DFT results

formula & symmetry & case & method & remark & result \\
\hline
GdCu2 & Imma & +1.5% biaxial strain in the (001) plane & HSE & - & magnetic moment 2.48 μB/atom \\
Zr2WCo3AlGe2 & Pm & - & r²SCAN & doubtful & formation energy -0.32 eV/atom \\
HgZn3STe3 & R3m, #160 & (0001)-plane biaxial strain: +0.75% & MS-B86bl & - & energy relative to the unstrained cell 0.092 meV/atom; mean in-plane stress, positive in tension 0.557 GPa \\
In3GaAl3P7 & R3m, #160 & (0001)-plane biaxial strain: -2% & r²SCAN & - & electron effective mass 0.35 m_e \\
In4Sn4BiSb3 & P3m1, #156 & - & MS0 & - & density of states within about 0.4 eV of the Fermi level 0.421 states/eV per atom \\
SrZn3Ga & I4mm, #107 & (110)-plane biaxial strain: +1.5% & WC & - & computed band gap 0.00 eV \\
Sc5Co & C2/m, #12 & (001)-plane biaxial strain: -1% & GAM & - & density of states within about 0.2 eV of the Fermi level 1.351 states/eV per atom \\
C4N5S3 & P-1, #2 & - & r2SCAN+D3(BJ) & - & density of states within about 0.4 eV of the Fermi level 0.183 states/eV per atom \\
TiRu6Al5 & Cmmm, #65 & - & optPBE-vdW & - & volume 13.8 Å³/atom \\
CaCu2In & R-3m, #166 & - & r²SCAN & - & bulk modulus 52 GPa \\
scandium oxyiodide (ScOI) & C2/m, #12 & (100)-plane biaxial strain: -3% & rVV10 & - & electron effective mass 1.55 m_e \\
MnNi2Mg3 & P4/mmm, #123 & - & PBEsol+SOC & not the ground state & density of states within about 0.4 eV of the Fermi level 0.652 states/eV per atom; largest spin moment on one atom 3.581 μB; largest orbital moment on one atom, in size 0.018 μB \\